SiH3N(CH3)2 adsorbed on Br-precovered (7.4 nm⁻²) Si-terminated Mo3Si(110), simulation cell of 1.35 nm² in the surface plane by r2SCAN+rVV10//rev-vdW-DF2 (remark: the same calculation in rev-vdW-DF2 missed its lab check on clean surfaces; it binds differently on the clean surface) → adsorption energy relative to that on the clean surface (positive = destabilized) 2.01 eV
AlCl3 adsorbed on Al-terminated θ-CuAl2(001) precovered with 3.8 (Cp) per nm², simulation cell of 1.83 nm² in the surface plane by optB88-vdW//rev-vdW-DF2 (remark: the same calculation in rev-vdW-DF2 missed its lab check on clean surfaces; the surface itself rearranges; the search may have missed a lower arrangement of the layer; the clean surface's cell may differ in width; it binds differently on the clean surface) → adsorption energy relative to that on the clean surface (positive = destabilized) 0.52 eV
TiCl4* on Si-terminated C54-TiSi2(111) with 8.8 preadsorbed CH3* per nm², simulation cell of 1.36 nm² in the surface plane by rev-vdW-DF2 (remark: this method missed its lab check on clean surfaces; the surface itself rearranges; an adsorbed state may be short-lived; may include a further rebuilding of the surface; it binds differently on the clean surface) → adsorption energy relative to that on the clean surface (positive = destabilized) 0.25 eV
Rh(acac)(cod) adsorbed on Rh(211) precovered with 11.2 B per nm², 1.78 nm² cell, acac: acetylacetonate, cod: 1,5-cyclooctadiene by optB88-vdW//rev-vdW-DF2 (remark: the same calculation in rev-vdW-DF2 missed its lab check on clean surfaces; the surface itself rearranges; the clean surface was searched harder than the layer; it binds differently on the clean surface) → adsorption energy relative to that on the clean surface (positive = destabilized) 0.35 eV
CH3CH(CH3)OH adsorbed on Ru(0001) precovered with 1.3 dmpd per nm², 1.59 nm² cell, dmpd: 2,4-dimethylpentadienyl by RPBE//rev-vdW-DF2 (remark: the same calculation in rev-vdW-DF2 missed its lab check on clean surfaces; the clean surface's cell may differ in width) → adsorption energy relative to that on the clean surface (positive = destabilized) 0.18 eV
atomic Cl adsorbed on Co/Si-terminated CoSi(100) precovered with 0.6 iPr-dad per nm², 1.56 nm² cell, iPr-dad: 1,4-diisopropyl-1,4-diazabutadiene by r2SCAN+rVV10//rev-vdW-DF2 (remark: the same calculation in rev-vdW-DF2 missed its lab check on clean surfaces; the energy of spin polarization is rev-vdW-DF2's; the slab's lower magnetic state isn't used; the clean surface's cell may differ in width) → adsorption energy relative to that on the clean surface (positive = destabilized) -0.14 eV
MoH2(EtCp)2 adsorbed on Mo(110) precovered with 9.1 NH per nm², simulation cell of 1.75 nm² in the surface plane by RPBE//rev-vdW-DF2 (remark: the same calculation in rev-vdW-DF2 missed its lab check on clean surfaces; the layer rearranges into a higher form than its reference, and a lower one may exist; an adsorbate's ring lies on the surface, and has nearly left its metal; it may split as it lands; the layer has a lower arrangement that the search missed) → adsorption energy relative to that on the clean surface (positive = destabilized) 3.12 eV
Al(N(CH3)2)3 adsorbed on Al/Ni-terminated NiAl(110) precovered with 8.5 CO per nm², simulation cell of 1.64 nm² in the surface plane by optB88-vdW//rev-vdW-DF2 (remark: the same calculation in rev-vdW-DF2 missed its lab check on clean surfaces; it binds differently on the clean surface) → adsorption energy relative to that on the clean surface (positive = destabilized) 1.75 eV